Calculated properties

r2SCAN meta-GGA predicts that Al1 Cu1 Pt1 (Fdd2) has a states at the Fermi level per eV per atom of its element (Pt 5d) of 0.15, a states at the Fermi level per eV per atom of its element (Cu 3d) of 0.051 and a states at the Fermi level per eV per atom of its element (Al 3p) of 0.19.
r2SCAN meta-GGA gives Ba2 Ge1 Zn1 (P2_1/m) a states at the Fermi level per eV per atom of its element (Ba 5d) of 0.25, a states at the Fermi level per eV per atom of its element (Zn 3d) of 0.002, a states at the Fermi level per eV per atom of its element (Ge 4s) of 0.008 and a states at the Fermi level per eV per atom of its element (Ge 4p) of 0.17.
r2SCAN meta-GGA predicts that Ir2 Sn3 Zr3 (P-62m) has a states at the Fermi level per eV per atom of its element (Zr 4d) of 0.75, a states at the Fermi level per eV per atom of its element (Ir 5d) of 0.60, a states at the Fermi level per eV per atom of its element (Sn 5s) of 0.054 and a states at the Fermi level per eV per atom of its element (Sn 5p) of 0.26.
r2SCAN meta-GGA gives Mn1 Ni4 Zn1 (C2/m) a states at the Fermi level per eV per atom of its element (Mn 3d) of 0.29, a states at the Fermi level per eV per atom of its element (Ni 3d) of 0.83 and a states at the Fermi level per eV per atom of its element (Zn 3d) of 0.018.